Relaxed structures from a DFT study of these cases:
- an O vacancy with added NH near the interface of amorphous Al2O3 on amorphous InGaZnO4
- an O vacancy near the interface of amorphous Al2O3 on amorphous InGaZnO4

They can include metastable forms and reference structures, such as a clean host or a free molecule. Learned potentials proposed many of the starting structures, and made any amorphous part.

A periodic cell (Al52Ga20HIn20NO157Zn20, charge +5, net moment 1 μB), relaxed in r2SCAN:
271
Lattice="11 0 0 0 11 0 0 0 25.6374" pbc="T T T"
Ga 8.367 3.654 0.217
O 0.267 9.848 0.207
O 7.482 9.454 0.277
In 2.52 3.837 0.487
Zn 6.87 0.253 0.724
Zn 3.504 0.532 0.695
O 5.676 7.089 0.732
In 9.364 9.046 0.97
Ga 5.759 5.182 1.071
O 8.961 5.251 1.082
In 3.531 7.359 1.074
O 5.802 3.134 1.219
In 10.93 6.074 1.182
O 1.375 7.653 1.164
Zn 10.991 2.831 1.54
O 3.859 5.203 1.459
O 9.087 2.563 1.565
O 3.317 9.793 1.62
O 0.401 0.903 1.655
O 2.954 2.125 1.734
Zn 1.433 9.584 1.798
O 0.946 4.362 2.208
O 5.817 0.349 2.464
O 9.567 7.574 2.505
O 8.776 10.509 2.471
Ga 5.701 2.196 2.744
O 6.345 5.363 2.909
Zn 8.438 5.799 2.893
Ga 10.361 0.247 2.97
O 4.155 7.477 3.106
Zn 9.046 2.856 3.448
Zn 4.257 4.753 3.373
In 4.283 9.679 3.412
Ga 2.771 2.119 3.54
O 0.451 9.754 3.536
O 0.852 6.674 3.702
O 7.281 2.153 3.844
O 4.461 2.866 3.931
Ga 10.655 8.03 3.93
O 9.71 4.568 3.994
Ga 0.876 4.807 4.045
In 7.282 10.763 3.988
In 6.019 7.041 4.193
Zn 2.639 7.097 4.257
O 6.055 9.112 4.278
O 3.195 0.45 4.401
O 10.133 1.362 4.394
O 1.517 2.947 4.622
O 2.885 5.202 4.671
H 6.962 2.27 4.759
O 8 6.659 4.919
O 2.915 8.86 5.043
Zn 1.632 10.29 5.066
O 8.403 10.101 5.646
O 6.167 0.729 5.667
O 10.544 8.208 5.758
Ga 4.364 0.868 5.856
O 6.329 3.725 5.919
In 9.027 4.959 5.922
Zn 0.107 2.917 6.025
O 0.478 4.978 5.968
O 5.051 6.788 6.056
In 9.747 0.521 6.27
In 2.632 4.055 6.443
In 8.545 8.101 6.436
O 9.235 2.805 6.52
O 3.536 2.124 6.85
N 6.957 4.33 6.792
Zn 0.324 6.698 6.811
In 3.906 8.305 6.798
O 0.796 10.879 6.758
O 4.363 10.388 7.084
In 6.705 10.721 7.447
Zn 5.516 5.68 7.509
O 9.348 6.332 7.487
O 1.787 7.777 7.549
O 1.11 2.992 7.685
O 7.11 8.688 7.777
O 4.069 4.463 7.908
Ga 0.862 9.379 7.912
O 8.652 0.516 8.045
Zn 1.837 1.246 8.072
In 8.108 2.582 8.355
O 6.143 1.917 8.491
Ga 4.439 2.702 8.534
O 10.242 9.166 8.743
O 4.345 8.37 8.884
Ga 4.08 10.317 8.97
Zn 8.454 5.721 9.159
O 2.146 9.847 9.206
O 3.473 1.129 9.288
O 6.274 6.021 9.284
O 9.218 3.965 9.403
Zn 2.462 7.73 9.527
O 0.369 1.136 9.648
O 5.901 10.414 9.567
In 0.208 3.278 9.702
In 6.43 8.245 9.708
In 9.656 0.014 9.928
O 1.939 4.184 10.193
Ga 10.161 8.032 10.266
Zn 6.224 1.189 10.432
O 8.195 1.478 10.448
O 4.67 3.46 10.358
O 0.725 7.107 10.397
O 8.454 7.247 10.358
Ga 4.986 5.277 10.457
Zn 2.135 0.119 10.704
O 3.51 6.522 10.681
Ga 3.054 3.132 11.303
O 9.93 9.52 11.377
In 1.607 5.682 11.696
O 2.23 1.609 11.838
O 3.225 9.713 11.804
O 10.809 3.616 11.916
O 5.869 8.645 11.919
In 8.946 2.659 11.954
Ga 4.423 7.484 12.025
O 5.35 1.27 12.133
O 5.648 5.987 12.086
Zn 7.768 6.359 12.114
O 8.152 4.548 12.441
Zn 4.928 10.43 12.482
O 3.024 4.401 12.61
O 10.141 1.087 12.875
Ga 0.958 1.374 13.141
O 8.336 7.897 13.227
Ga 9.86 9.087 13.171
Ga 2.263 9.192 13.322
O 3.27 7.446 13.397
O 0.568 8.3 13.415
O 0.505 5.646 13.502
Zn 4.5 4.957 13.576
Ga 5.959 2.033 13.666
Al 10.902 4.029 13.686
O 7.827 2.197 13.791
Ga 6.743 8.556 13.83
O 1.488 10.822 13.936
O 5.936 3.823 14.03
Al 7.753 4.134 14.124
O 6.224 10.291 14.067
O 0.988 2.788 14.28
Al 0.608 6.977 14.618
O 9.509 9.953 14.712
O 9.487 3.941 14.796
In 9.324 1.046 14.893
O 7.458 5.672 15.043
O 3.146 9.303 15.044
O 5.754 7.716 15.22
O 5.302 1.507 15.34
Al 3.668 7.592 15.312
O 4.183 5.8 15.358
O 1.998 6.79 15.625
Al 6.158 0 15.698
O 10.236 7.25 15.653
Al 1.987 10.503 15.66
O 3.085 3.49 15.807
Al 5.858 5.816 15.913
Al 1.395 2.616 16.063
Al 2.488 5.121 16.115
Al 8.661 6.531 16.069
O 7.799 0.339 16.249
Al 9.881 8.992 16.199
O 2.261 1.093 16.255
O 10.56 1.943 16.383
Al 4.616 2.845 16.379
O 0.712 4.336 16.438
O 8.212 8.277 16.377
O 0.541 9.687 16.365
Al 9.876 3.643 16.662
O 5.772 4.18 16.772
O 5.547 9.816 16.831
Al 6.564 8.316 16.983
O 8.09 2.825 17.198
O 8.92 5.177 17.204
O 3.937 7.758 17.265
O 6.641 6.496 17.411
Al 7.303 4.317 17.639
O 2.756 10.247 17.664
Al 7.909 1.189 17.794
O 4.326 1.998 17.882
O 2.6 5.295 17.874
Al 4.208 9.381 17.875
Al 2.673 1.126 18.106
O 1.534 2.558 18.097
Al 1.032 9.627 18.066
Al 2.777 6.948 18.344
O 10.149 9.088 18.425
O 10.282 3.505 18.526
Al 1.143 4.338 18.471
O 1.377 7.983 18.567
O 6.499 0.59 18.68
O 9.343 0.817 18.747
Al 10.905 1.814 18.733
O 6.804 8.575 18.761
O 0.855 0.19 18.875
O 0.116 5.748 18.955
Al 7.223 6.837 19.175
Al 10.692 7.443 19.178
O 7.468 4.778 19.34
Al 9.446 5.019 19.271
Al 5.123 1.581 19.433
O 8.97 6.849 19.4
Al 9.488 10.286 19.621
O 4.58 9.4 19.657
O 3.391 0.943 19.846
Al 6.412 10.035 19.821
O 3.508 6.798 19.933
O 1.883 4.229 20.257
O 5.948 2.882 20.428
O 5.982 6.449 20.397
O 0.428 1.885 20.517
O 8.027 10.209 20.552
Al 0.97 0.169 20.741
Al 6.139 4.683 20.793
Al 4.857 7.809 20.772
O 5.6 0.42 20.918
Al 2.955 5.46 20.927
O 2.151 9.793 20.87
Al 3.813 10.574 20.936
O 9.725 4.609 20.994
O 0.149 7.496 20.973
O 10.496 10.21 21.044
Al 1.349 3.014 21.431
O 6.178 8.845 21.515
O 4.337 4.607 21.653
Al 6.521 1.767 21.765
Al 0.004 5.662 21.822
Al 1.762 8.253 21.803
O 1.735 6.338 21.946
O 3.618 8.159 22.068
Al 7.619 9.588 22.154
O 8.2 2.253 22.261
O 7.158 4.811 22.321
Al 8.791 4.049 22.417
O 2.704 2.41 22.475
O 0.98 0.396 22.564
O 0.569 4.035 22.627
O 3.894 10.912 22.766
Al 4.112 3.378 22.931
Al 10.614 10.157 22.863
O 9.073 9.008 22.987
O 5.582 2.394 23.143
O 9.818 5.969 23.073
O 7.072 0.05 23.152
Al 2.469 0.817 23.3
O 0.794 8.799 23.274
Al 6.586 5.699 23.749
O 5.024 6.365 23.721
Al 4.151 7.835 23.685
Al 8.427 1.3 23.78
Al 9.256 7.413 23.79
Al 5.347 10.768 23.784
O 9.929 0.403 24.158
O 9.318 3.616 24.166
Al 0.089 3.927 24.292
O 7.569 7.113 24.262
O 5.322 9.067 24.31
O 4.03 3.445 24.714
O 2.804 7.92 24.791
O 2.146 0.489 24.963
Al 5.694 2.607 25.048
Al 1.026 8.313 25.012
O 6.687 4.511 25.116
O 7.483 1.896 25.178
O 1.002 5.104 25.242
O 10.262 7.603 25.242
O 5.169 0.77 25.264
O 0.577 2.53 25.269
Al 6.512 8.151 25.258
Al 0.412 0.687 25.422

A periodic cell (Al52Ga20HIn20NO157Zn20, charge +4), relaxed in r2SCAN:
271
Lattice="11 0 0 0 11 0 0 0 25.6374" pbc="T T T"
O 7.454 9.427 0.22
O 0.23 9.812 0.157
Ga 8.305 3.664 0.282
In 2.502 3.811 0.479
Zn 6.894 0.24 0.663
Zn 3.506 0.525 0.684
O 5.646 7.085 0.715
In 9.329 8.994 0.909
Ga 5.714 5.182 1.048
O 8.92 5.236 1.144
In 3.498 7.359 1.052
O 5.78 3.139 1.184
In 10.918 6.039 1.228
O 1.341 7.634 1.155
O 3.816 5.198 1.438
O 9.099 2.537 1.542
Zn 0.001 2.787 1.536
O 0.387 0.854 1.628
O 3.288 9.791 1.601
O 2.936 2.107 1.743
Zn 1.403 9.586 1.744
O 0.948 4.299 2.238
O 5.79 0.351 2.41
O 8.712 10.471 2.382
O 9.563 7.55 2.47
Ga 5.654 2.19 2.699
Ga 10.295 0.2 2.906
O 6.249 5.341 2.901
Zn 8.413 5.795 2.954
O 4.1 7.487 3.079
Zn 9.058 2.843 3.426
Zn 4.239 4.736 3.358
In 4.219 9.696 3.408
O 0.413 9.729 3.471
Ga 2.718 2.121 3.551
O 0.821 6.585 3.694
O 7.247 2.211 3.762
O 4.43 2.842 3.919
Ga 10.678 7.999 3.87
In 7.251 10.789 3.92
O 9.747 4.535 4.021
Ga 0.829 4.709 4.102
In 5.952 7.064 4.137
Zn 2.607 7.046 4.229
O 9.973 1.291 4.309
O 6.002 9.139 4.255
O 3.174 0.467 4.412
H 6.938 2.388 4.673
O 1.462 2.876 4.693
O 2.86 5.147 4.671
O 7.919 6.591 4.834
O 2.814 8.847 4.982
Zn 1.571 10.322 5.018
O 6.185 0.782 5.603
O 8.32 10.054 5.6
O 10.504 8.146 5.683
Ga 4.378 0.974 5.819
O 6.292 3.656 5.857
In 9.09 4.825 5.97
O 4.928 6.807 5.979
O 0.503 4.925 6.07
In 9.662 0.51 6.218
In 8.511 8.025 6.306
Zn 0.311 2.847 6.355
In 2.742 4.103 6.505
N 6.909 4.512 6.451
O 9.398 2.703 6.644
O 0.608 10.832 6.596
In 3.84 8.359 6.725
Zn 0.297 6.709 6.788
O 3.771 2.279 6.887
O 4.371 10.434 6.961
In 6.705 10.597 7.255
Zn 5.59 5.722 7.4
O 9.327 6.335 7.437
O 1.724 7.826 7.561
O 7.003 8.544 7.602
O 1.39 3.024 7.941
Ga 0.849 9.482 7.867
O 8.555 0.393 8.027
O 4.095 4.638 8.019
In 8.311 2.445 8.503
O 6.264 2.306 8.63
Ga 4.505 2.85 8.59
Zn 1.722 1.253 8.739
O 4.203 8.474 8.812
O 10.271 9.198 8.777
Ga 4.016 10.42 8.825
O 2.099 10.329 8.924
Zn 8.39 5.791 9.109
O 6.29 6.088 9.234
O 5.912 10.474 9.328
O 9.167 4.069 9.412
Zn 2.479 7.574 9.411
O 3.754 1.221 9.468
O 10.902 1.487 9.526
In 6.37 8.293 9.549
In 0.151 3.556 9.812
In 9.62 10.967 9.944
Zn 6.187 1.187 10.301
Ga 10.2 8.06 10.285
O 1.766 4.62 10.359
Ga 5.02 5.36 10.409
O 8.54 7.24 10.364
O 8.145 1.4 10.52
O 4.519 3.593 10.468
O 0.858 7.356 10.53
O 3.608 6.618 10.671
Ga 2.853 3.48 11.34
Zn 3.45 0.558 11.376
O 9.935 9.529 11.415
O 2.099 1.828 11.649
O 6.032 8.6 11.587
In 8.921 2.607 11.984
O 10.763 3.53 12
In 1.72 6.093 11.981
Ga 4.553 7.588 11.985
O 3.564 9.736 11.958
O 5.358 1.111 12.138
O 5.68 6.008 12.094
Zn 7.775 6.401 12.095
O 8.139 4.541 12.442
Zn 5.5 10.185 12.551
O 2.919 4.552 12.795
O 10.116 0.992 12.913
Ga 0.917 1.395 13.033
Ga 9.935 9.108 13.189
O 3.278 7.438 13.296
O 8.459 7.851 13.274
Ga 2.361 9.219 13.313
Zn 4.575 5.01 13.506
O 0.632 8.32 13.507
O 0.377 5.704 13.588
Ga 5.933 2.014 13.66
Al 10.902 4.033 13.723
O 7.791 2.143 13.792
O 1.628 10.886 13.842
O 5.927 3.797 14.023
Al 7.756 4.127 14.114
O 6.457 10.154 14.213
O 0.987 2.749 14.256
Ga 7.262 8.516 14.459
O 9.464 3.861 14.805
Al 0.534 7.004 14.75
O 9.465 9.892 14.763
In 9.316 1.022 14.917
O 7.469 5.66 15.053
O 3.164 9.266 15.052
O 5.304 1.452 15.332
O 4.183 5.775 15.34
Al 3.683 7.561 15.336
O 5.743 7.658 15.315
O 2.009 6.774 15.616
Al 2.016 10.507 15.62
O 3.099 3.455 15.797
O 10.177 7.265 15.83
Al 6.184 10.981 15.777
Al 5.854 5.761 15.912
Al 1.409 2.589 16.035
Al 2.492 5.086 16.087
O 2.288 1.08 16.243
Al 8.595 6.486 16.209
O 7.831 0.293 16.306
O 8.056 8.31 16.256
Al 9.877 9.022 16.326
O 0.563 9.699 16.316
O 10.577 1.897 16.384
Al 4.608 2.799 16.39
O 0.717 4.303 16.367
Al 9.89 3.589 16.658
O 5.77 4.139 16.771
O 5.509 9.793 16.862
Al 6.414 8.23 17.053
O 8.074 2.763 17.21
O 8.913 5.08 17.216
O 3.966 7.717 17.308
O 6.73 6.427 17.398
O 2.75 10.237 17.64
Al 7.29 4.241 17.672
Al 7.906 1.153 17.846
O 2.615 5.263 17.846
O 4.34 1.96 17.898
Al 4.171 9.363 17.908
Al 1.048 9.626 18.029
Al 2.675 1.111 18.113
O 1.55 2.548 18.083
O 10.098 9.097 18.318
Al 2.755 6.905 18.371
O 10.301 3.469 18.507
Al 1.163 4.322 18.482
O 1.371 7.985 18.521
O 6.483 0.531 18.674
Al 10.917 1.79 18.731
O 0.848 0.171 18.848
O 9.349 0.807 18.769
O 0.12 5.742 18.797
O 6.762 8.498 18.774
Al 9.483 5.017 19.195
Al 7.22 6.764 19.211
Al 10.715 7.408 19.209
O 8.963 6.833 19.268
O 7.457 4.742 19.352
Al 5.12 1.525 19.473
Al 9.474 10.263 19.612
O 4.551 9.347 19.661
O 3.367 0.891 19.845
Al 6.38 9.975 19.841
O 3.451 6.76 19.97
O 1.85 4.25 20.279
O 5.941 6.385 20.383
O 0.445 1.863 20.496
O 5.975 2.804 20.456
O 8.008 10.164 20.523
Al 0.964 0.139 20.731
Al 6.125 4.61 20.809
Al 4.837 7.761 20.78
O 2.102 9.738 20.84
O 5.566 0.357 20.898
O 9.769 4.69 20.915
O 0.127 7.442 20.932
Al 3.765 10.501 20.947
Al 2.927 5.451 21.036
O 10.465 10.235 21.029
Al 1.305 3.014 21.435
O 6.19 8.786 21.486
O 4.35 4.559 21.646
Al 1.675 8.131 21.749
Al 6.569 1.657 21.83
Al 0.053 5.755 21.786
O 3.601 8.187 22.039
O 8.243 2.311 22.235
O 1.811 6.248 22.151
Al 7.592 9.605 22.155
O 7.177 4.823 22.305
Al 8.867 4.163 22.366
O 2.665 2.417 22.482
O 0.972 0.369 22.55
O 0.439 3.968 22.614
Al 10.594 10.142 22.842
O 3.862 10.911 22.754
Al 4.104 3.346 22.923
O 6.975 0.075 23.046
O 9.044 9.014 22.997
O 5.583 2.391 23.14
O 9.761 5.884 23.057
O 0.747 8.759 23.248
Al 2.447 0.811 23.292
Al 6.567 5.692 23.722
O 5.008 6.371 23.696
Al 9.238 7.385 23.747
Al 4.099 7.824 23.654
Al 8.659 1.649 23.843
Al 5.322 10.757 23.758
O 9.959 0.462 24.157
O 9.304 3.489 24.198
O 7.551 7.1 24.233
Al 0.083 3.899 24.299
O 5.28 9.055 24.282
O 4.014 3.426 24.706
O 2.773 7.912 24.783
O 2.144 0.463 24.955
Al 5.682 2.583 25.021
Al 0.989 8.27 24.977
O 6.681 4.528 25.106
O 5.16 0.757 25.245
O 7.473 1.908 25.172
O 10.238 7.54 25.21
Al 6.472 8.132 25.213
O 0.61 2.511 25.268
O 0.955 5.083 25.264
Al 0.413 0.657 25.402

A periodic cell (Al52Ga20HIn20NO157Zn20, charge +5, net moment 1 μB), relaxed in r2SCAN:
271
Lattice="11 0 0 0 11 0 0 0 25.6374" pbc="T T T"
O 7.444 9.408 0.245
O 0.223 9.804 0.174
Ga 8.31 3.63 0.271
In 2.497 3.788 0.457
Zn 6.877 0.222 0.636
Zn 3.501 0.505 0.667
O 5.652 7.076 0.735
In 9.325 8.97 0.909
Ga 5.721 5.17 1.036
In 3.499 7.342 1.043
O 8.937 5.207 1.116
O 5.787 3.121 1.192
In 10.917 6.021 1.196
O 1.336 7.617 1.162
O 3.822 5.179 1.428
Zn 10.982 2.785 1.534
O 0.396 0.854 1.641
O 9.084 2.52 1.569
O 3.284 9.773 1.596
O 2.943 2.091 1.73
Zn 1.401 9.569 1.746
O 0.955 4.29 2.226
O 5.782 0.311 2.422
O 8.739 10.439 2.4
O 9.513 7.519 2.495
Ga 5.656 2.16 2.696
Ga 10.307 0.197 2.914
O 6.287 5.329 2.895
Zn 8.401 5.746 2.921
O 4.104 7.465 3.078
Zn 4.196 4.699 3.316
In 4.23 9.682 3.389
Ga 2.707 2.099 3.531
Zn 9.034 2.818 3.453
O 0.408 9.711 3.479
O 0.818 6.582 3.701
O 7.235 2.177 3.777
O 4.421 2.82 3.909
Ga 10.662 7.985 3.859
In 7.26 10.711 3.888
O 9.742 4.524 3.996
Ga 0.85 4.706 4.075
In 5.944 7.025 4.13
Zn 2.602 7.044 4.216
O 9.989 1.282 4.337
O 5.997 9.096 4.279
O 3.174 0.457 4.41
H 6.907 2.04 4.698
O 1.464 2.872 4.688
O 2.86 5.143 4.662
O 7.874 6.466 4.95
O 2.82 8.845 4.968
Zn 1.572 10.315 5.009
O 6.207 0.808 5.587
O 8.299 10.026 5.61
O 6.165 3.854 5.7
O 10.462 8.108 5.674
Ga 4.386 0.984 5.794
In 9.214 4.875 5.957
O 4.931 6.811 5.994
O 0.501 4.938 6.057
In 9.657 0.473 6.216
Zn 0.285 2.808 6.325
In 8.488 7.996 6.334
N 6.778 4.51 6.415
In 2.717 4.083 6.489
O 9.341 2.796 6.613
O 0.607 10.819 6.588
In 3.841 8.399 6.707
Zn 0.334 6.732 6.782
O 3.853 2.327 6.85
O 4.398 10.46 6.953
In 6.711 10.608 7.255
O 9.321 6.31 7.464
Zn 5.423 5.899 7.55
O 1.735 7.849 7.558
O 6.992 8.546 7.621
O 1.383 3 7.892
Ga 0.857 9.499 7.889
O 8.566 0.417 8.009
O 4.054 4.643 8.008
In 8.336 2.458 8.514
O 6.283 2.353 8.607
Ga 4.513 2.871 8.594
Zn 1.728 1.265 8.756
O 4.223 8.479 8.791
O 10.273 9.216 8.783
Ga 4.036 10.433 8.825
O 2.12 10.345 8.925
Zn 8.403 5.785 9.157
O 6.3 6.075 9.259
O 5.926 10.501 9.324
O 9.184 4.074 9.432
Zn 2.498 7.566 9.407
O 3.765 1.243 9.453
O 10.887 1.505 9.489
In 6.416 8.321 9.585
In 0.163 3.563 9.836
In 9.629 10.983 9.97
Zn 6.186 1.222 10.3
O 1.789 4.621 10.342
Ga 10.21 8.071 10.291
O 8.53 7.272 10.363
O 8.146 1.414 10.513
O 4.541 3.599 10.469
Ga 5.054 5.359 10.492
O 0.864 7.346 10.511
O 3.636 6.624 10.663
Ga 2.863 3.479 11.335
Zn 3.451 0.563 11.384
O 9.949 9.537 11.419
O 2.087 1.828 11.62
O 6.034 8.625 11.596
In 8.921 2.619 11.993
O 10.765 3.543 12.001
In 1.732 6.102 11.985
Ga 4.542 7.623 11.988
O 3.57 9.734 11.954
O 5.352 1.127 12.13
O 5.688 6.046 12.138
Zn 7.784 6.421 12.135
O 8.131 4.554 12.432
Zn 5.499 10.206 12.569
O 2.934 4.555 12.78
O 10.115 0.995 12.898
Ga 0.918 1.395 13.03
Ga 9.939 9.126 13.2
O 3.249 7.436 13.275
O 8.457 7.88 13.274
Ga 2.355 9.219 13.314
Zn 4.563 5.024 13.541
O 0.627 8.326 13.505
O 0.385 5.712 13.584
Ga 5.93 2.025 13.663
Al 10.912 4.041 13.732
O 7.788 2.149 13.784
O 1.638 10.891 13.835
O 5.928 3.809 14.013
Al 7.754 4.141 14.113
O 0.998 2.75 14.244
O 6.456 10.17 14.219
Ga 7.262 8.534 14.471
O 9.462 3.864 14.794
Al 0.532 7.011 14.752
O 9.466 9.91 14.769
In 9.31 1.034 14.919
O 7.472 5.677 15.048
O 3.171 9.27 15.043
O 5.3 1.465 15.331
O 5.743 7.672 15.322
O 4.183 5.792 15.351
Al 3.682 7.573 15.366
O 2.007 6.785 15.619
Al 2.026 10.512 15.623
O 3.101 3.469 15.79
O 10.172 7.273 15.827
Al 6.177 10.995 15.786
Al 5.859 5.778 15.917
Al 1.413 2.596 16.029
Al 2.479 5.093 16.093
O 2.294 1.088 16.237
Al 8.592 6.497 16.219
O 7.827 0.303 16.306
O 0.714 4.311 16.342
O 8.059 8.327 16.259
Al 9.881 9.031 16.329
O 0.57 9.7 16.31
O 10.58 1.905 16.374
Al 4.607 2.814 16.392
Al 9.895 3.597 16.654
O 5.775 4.151 16.766
O 5.507 9.802 16.869
Al 6.422 8.246 17.061
O 8.078 2.767 17.209
O 8.915 5.083 17.213
O 3.961 7.724 17.314
O 6.742 6.442 17.396
O 2.752 10.242 17.63
Al 7.294 4.242 17.672
Al 7.907 1.159 17.849
O 2.609 5.266 17.849
O 4.341 1.97 17.896
Al 4.17 9.369 17.916
Al 1.05 9.629 18.025
Al 2.676 1.117 18.109
O 1.551 2.556 18.076
O 10.101 9.102 18.313
Al 2.751 6.907 18.379
O 10.307 3.474 18.503
Al 1.167 4.323 18.499
O 1.372 7.992 18.528
O 6.484 0.538 18.679
Al 10.919 1.793 18.728
O 0.855 0.175 18.843
O 9.352 0.809 18.766
O 0.126 5.745 18.802
O 6.763 8.505 18.782
Al 9.486 5.022 19.193
Al 7.224 6.77 19.214
Al 10.718 7.412 19.213
O 8.967 6.838 19.264
O 7.456 4.749 19.351
Al 5.119 1.532 19.47
Al 9.473 10.265 19.609
O 4.551 9.351 19.667
O 3.371 0.894 19.841
Al 6.381 9.983 19.845
O 3.453 6.759 19.974
O 1.858 4.247 20.285
O 5.947 6.393 20.39
O 0.448 1.862 20.491
O 5.971 2.811 20.454
O 8.01 10.168 20.526
Al 0.963 0.138 20.726
Al 6.128 4.617 20.807
Al 4.838 7.766 20.782
O 2.105 9.739 20.844
O 5.569 0.364 20.904
O 9.767 4.693 20.913
O 0.127 7.442 20.937
Al 3.765 10.507 20.945
Al 2.93 5.452 21.043
O 10.466 10.229 21.024
Al 1.308 3.008 21.434
O 6.187 8.794 21.497
O 4.356 4.566 21.658
Al 1.676 8.128 21.749
Al 6.57 1.665 21.818
Al 0.053 5.752 21.785
O 3.6 8.178 22.044
O 8.244 2.304 22.225
O 1.809 6.244 22.156
Al 7.598 9.603 22.155
O 7.18 4.817 22.306
Al 8.87 4.151 22.361
O 0.966 0.37 22.547
O 2.667 2.411 22.485
O 0.432 3.955 22.609
Al 10.595 10.135 22.836
O 3.861 10.906 22.755
Al 4.108 3.338 22.919
O 9.046 9.004 22.998
O 6.995 0.076 23.059
O 5.587 2.382 23.14
O 9.767 5.871 23.066
Al 2.442 0.803 23.288
O 0.749 8.759 23.252
Al 6.571 5.683 23.723
O 5.018 6.378 23.732
Al 9.24 7.374 23.743
Al 4.099 7.826 23.657
Al 5.328 10.755 23.746
Al 8.641 1.614 23.826
O 9.955 0.446 24.16
O 9.3 3.467 24.195
O 7.557 7.088 24.244
Al 0.075 3.885 24.29
O 5.281 9.056 24.289
O 4.02 3.418 24.704
O 2.772 7.912 24.789
O 2.133 0.452 24.952
Al 5.684 2.578 25.018
Al 0.989 8.269 24.976
O 6.679 4.509 25.106
O 5.159 0.749 25.244
O 7.474 1.893 25.174
O 0.962 5.067 25.249
O 10.24 7.531 25.213
Al 6.466 8.116 25.213
O 0.602 2.504 25.276
Al 0.405 0.649 25.402
